Task: estimate the HSE06 ΔSCF on r2SCAN+rVV10 geometries result for an Al atom (in C6H14AlO2; bonded to 2 O, and to 3 O of the surface) of the adsorbed product of the step O-H* + Al(OiPr)3 → O-Al(OiPr)2* + iPrOH on hydroxyl-covered (0001) face of alpha-Al2O3 bearing 15.3 bridged OH groups per square nanometre (adsorbed at a surface density of 0.73 × 10¹⁴ per cm²) (remark: its lab check passed, but had no case like this; its calibration, in a metal, may not carry over; the product may have lower forms).
Answer: BE(Al 2p3/2) relative to E_vac of the surface prior to adsorption (single-line experimental calibration) 77.83 eV

Task: estimate the HSE06 ΔSCF on r2SCAN+rVV10 geometries result for a surface Al atom (bonded to 3 N, and to I of the adsorbate; level with the adsorbate-free surface's top heavy atom) beside intact adsorbed SiH2I2 on bare AlN(10-10) (coverage 1.08 per nm²) (remark: its lab check passed, but had no case like this; its calibration, in a metal, may not carry over; at best metastable, as a reacted form is lower).
Answer: BE(Al 2p3/2) relative to E_vac of the surface prior to adsorption (single-line experimental calibration) 77.87 eV

Q: What does r2SCAN ΔSCF on r2SCAN+rVV10 geometries give for an Al atom (in CH3AlCl; bonded to C and Cl, and to 2 Cl of the surface) of reacted AlMe2Cl (split into CH3AlCl2 (with Cl from the slab, on Cl) and CH3 (on Si)) on Si0.5Ge0.5(100)-(2×1), with one Cl on each dimer atom (coverage 0.82 per nm²) (remark: its lab check passed, but had no case like this; one random arrangement of the alloy; its calibration, in a metal, may not carry over; other products may be lower)?
A: The BE(Al 2p3/2) relative to E_vac of the surface prior to adsorption (single-line experimental calibration) is 79.74 eV.

Q: What does PBEsol ΔSCF on r2SCAN+rVV10 geometries give for an Al atom (bonded to 3 Cl, and to O of the surface) of intact adsorbed AlCl3 on clean (-111) face of HfO2 in the monoclinic phase (adsorbed at a surface density of 0.76 × 10¹⁴ per cm²) (remark: its lab check passed, but had no case like this; its calibration, in a metal, may not carry over)?
A: The BE(Al 2p3/2) relative to E_vac of the surface prior to adsorption (single-line experimental calibration) is 79.70 eV.